The 193Ir Mössbauer parameters of IrCuSn2 (P-3m1) was studied in r2SCAN, where its Ir isomer shift δ (vs. Ir metal) equals 0.19 mm/s.
NpFe (Fd-3m) was studied in r2SCAN, where its real permittivity ε′ at 633 nm equals 6.4 and its imaginary dielectric function ε_2(633 nm) equals 55.
Rb4K2BiSb (P-6m2) was studied in r2SCAN+rVV10, where its effective mass of electrons equals 0.15 m0.
AgGaTeSe (I212121) was studied in r2SCAN+rVV10, where its hole effective mass along c equals 0.50 m0, its hole effective mass along the a axis equals 0.55 m0 and its hole eff. mass (b direction) equals 0.76 m0.
Within r2SCAN, ScHfFe2 (P4/mmm) is found to have an ε_2^inter(0.5 eV) of 41, an ε_2^inter(0.75 eV) of 31, an ε_2^inter(1 eV) of 33, an ε_2^inter(1.25 eV) of 35, an ε_2^inter(1.5 eV) of 33 and an ε_2^inter(2 eV) of 22.
Within r2SCAN+rVV10, CsAcVS4 (P21/m) is found to have an effective hole mass along a direction 5° from the a axis of 2.2 m0, a hole eff. mass (b direction) of 22 m0 and a hole mass 5° off the ab-plane normal of 23 m0.
Within r2SCAN, Hf2NbPt (P4/mmm) is found to have an ε_2^inter(3 eV) of 11 and an ε_2^inter(5 eV) of 13.
CaEuPb2 (P4/mmm) was studied in r2SCAN, where its C_abs/V of a small sphere in water (400–700 nm) equals 25 μm²/μm³ and its C_abs/V of a small sphere in water (700–1350 nm) equals 4.8 μm²/μm³.
Ca4PNSe (Cmcm) was studied in r2SCAN, where its bulk modulus B equals 60 GPa.
Within r2SCAN, Ti3Ni2Ir (Cmmm) is found to have a log-log slope of magnetic moment versus volume of 5.04 and a bulk modulus B of 189 GPa.
Within r2SCAN+rVV10, Y3AsTe2 (P-3m1) is found to have a cell volume per atom of 27.4 Å3/atom.
Within r2SCAN+U+rVV10 shifted to the HSE06 gap, Cs2NaVBr6 (Fm-3m) is found to have a long-wavelength index of refraction of 1.85, a high-frequency relative permittivity of 3.41, a real refractive index (589 nm) of 1.91, a direct-transition absorption onset at α = 1 × 10⁴ cm⁻¹ of 2.70 eV, a calculated absorption threshold measured from the band-gap energy of 0.06 eV and a direct-transition absorption onset at α = 10 × 10⁴ cm⁻¹ of 4.41 eV.
C7H12N2O2 (P-1) was studied in r2SCAN+rVV10, where its 2p orbital population per N atom (occupied states) equals 3.9 and its N 2p-band center vs. VBM (occupied states) equals -4.94 eV.
NaTlNbCl6 (P-31c) was studied in r2SCAN+rVV10, where its electron eff. mass (ab plane) equals 2.0 m0 and its c-axis electron effective mass equals 1.4 m0.
Ba2MnZrO6 (Fm-3m) was studied in r2SCAN+U, where its total magnetic moment per atom equals 0.00 μ_B/atom.
Within r2SCAN, Sc5Bi3 (P63/mcm) is found to have a mean Sc Bader volume of 15.1 Å³ and a mean Bi Bader volume of 39.8 Å³.